Simulation summary

| Crystal | Symmetry | System | Functional | Remark | net spin moment [μB/atom] | observed |
|---|---|---|---|---|---|---|
| CuAu-I-type PtMn | - | -0.8% uniaxial deformation along [001] | rev-vdW-DF2 | - | 0.00 | - |
| CoPt | R-3m, No. 166 | - | PBEsol+SOC | - | 1.01 | CoPt (L1_0, P4/mmm): saturation moment per atom = 0.95 μB (sample only partially ordered, neutron diffraction) |
| Zr3VRu4 | Im-3m, No. 229 | - | LDA (VWN) | - | 0.07 | - |
| Ba2FeAgO6 | Fm-3m, No. 225 | - | r2SCAN | not the ground state | 0.33 | - |
| LaMnSi | P4/nmm, No. 129 | - | PBEsol | - | 0.59 | saturation moment per atom = 0.08 μB (PbFCl type) |
| YCrF6 | R-3 | on the lattice of BiCrF6 | r2SCAN | - | 0.38 | - |
| IrCo2Ga3 | P4/mmm | - | PBEsol | - | 0.08 | - |
| Fe7Al2 | P-3m1, No. 164 | (0001) in-plane biaxial strain of +3.6%, no out-of-plane cell relaxation | r2SCAN | - | 1.99 | - |
| TiVS2Te2 | P-6m2, No. 187 | lattice fixed to that of TiMoS2Te2 | r2SCAN+rVV10 | - | 0.21 | - |
| AlCoRhNi | Pmmm, No. 47 | - | PBEsol | - | 0.51 | - |
| BaIrF6 | R-3m, No. 166 | (11-20) in-plane biaxial strain of +1.5%, no out-of-plane cell relaxation | LDA | - | 0.12 | - |
| LaCo5Al2 | I4/mmm, No. 139 | - | HSE06 | - | 0.96 | - |
| wolframite-type NiMoO4 | - | -2% biaxial strain parallel to (010) | optB88-vdW | not the ground state | 0.33 | - |
| TiV3C2 | P3m1, No. 156 | lattice fixed to that of TiTa3C2 | WC | - | 0.10 | - |
| CaCoOS | Cmc21, No. 36 | shear strain of +4.5% between the [010] and [100] directions | HSE06 | - | 0.00 | - |
| Sc2CrN3 | C2/m, No. 12 | - | optPBE-vdW | - | 0.00 | - |
| Mn4PtNi | Cmmm, No. 65 | - | r2SCAN | doubtful: it relaxed to a cell whose proportions differ from the given one's by over 8% | 2.87 | - |
| MnGaGe | P4/nmm, No. 129 | shear strain of +1.5% between the [110] and [001] directions | r2SCAN | - | 1.03 | unstrained MnGaGe (Cu2Sb type, P4/nmm): saturation moment per atom = 0.553 μB |
| MnRh2Al3 | P4/mmm, No. 123 | (001) in-plane biaxial strain of +1.5%, no out-of-plane cell relaxation | PBEsol | - | 0.28 | - |
| MnTe | Cmc21 | +2.4% biaxial strain in the (100) plane, other dimensions held | DD-RSH-CAM | - | 0.00 | - |
| CoPt2Cu | P4/mmm, No. 123 | - | HSE06 | - | 0.72 | - |
| FeCo2Pb | Fm-3m | - | TM | - | 1.49 | - |
| Co5NiAl2 | I4/mmm, No. 139 | - | PBEsol+SOC | - | 0.83 | - |
| V4SnTe8 | F-43m, No. 216 | - | PBEsol+SOC | - | 0.32 | - |
| Mn4Rh4BiSb3 | P-43m, No. 215 | - | HSE03 | - | 1.34 | - |
| NbAgCo3Ni | R3m | +1.5% biaxial strain in the (0001) plane | MS0 | - | 0.54 | - |
| VPt2Al | Fm-3m, No. 225 | lattice fixed to that of VNi2Al | rSCAN | - | 0.62 | - |
| TaNiP | P63/mmc, No. 194 | lattice fixed to that of HfNiP | LDA | - | 0.00 | - |
| LaOsH6 | R-3m, No. 166 | - | SCAN+rVV10 | - | 0.12 | - |
| Cs2MoOBr5 | I4mm, No. 107 | +3% biaxial strain parallel to (001) | PBEsol | - | 0.11 | - |
| AgMn2GaSe4 | I-42m | - | PBE0 | not the ground state | 1.25 | - |
| NaCuAsO4 | I-4 | - | MGGAC | - | 0.14 | - |